First-principles data

| compound | symmetry | case | functional | net moment [μB per atom] |
|---|---|---|---|---|
| CeAs5 | P2_1/m, #11 | - | HSE06 | 0.17 |
| MnPd2Ga | Fm-3m | - | rSCAN | 1.08 |
| TiMnAu6 | C2/m, #12 | - | HSE06 | 0.70 |
| FeCuSi | Cmcm, #63 | at p = 8 GPa | r²SCAN | 0.00 |